Calculated properties

- SiO₂ (amorphous, 4.1 surface F per nm²), C atom (bonded to 3 H and Al; one of 2 alike) of intact adsorbed AlMe2Cl, adsorbed at a surface density of 0.69 × 10¹⁴ per cm²: HSE06 ΔSCF on r2SCAN+rVV10 geometries (remark: not checked against measurements; one small patch, and a learned potential made the glass; the surface is metastable, as it has a lower form; at best metastable, as a reacted form is lower) C 1s CLS (reference: C bonded to 3 H and Al in AlMe2Cl gas) -0.90 eV
- bare Ru(0001), C atom (in C9H15Pt; bonded to H, 2 C and Pt, and to Ru of the surface; C-C 1.46 to 1.48 Å, C-Pt 2.42 Å, C-surface Ru 2.24 Å; one of 2 alike) of the adsorbed product of the step Pt(MeCp)Me3 → C9H15Pt* + H* (Pt(MeCp)Me3 dissociates at a C-H bond of the ring's methyl), coverage 0.99 per nm²: RPBE ΔSCF on r2SCAN+rVV10 geometries (remark: not checked against measurements; the product may have lower forms) core-level C 1s binding-energy shift (relative to C bonded to H, 2 C and Pt in gaseous Pt(MeCp)Me3, C-C 1.43 Å, C-Pt 2.33 Å, after adding the adsorbate-free surface's work function) -0.40 eV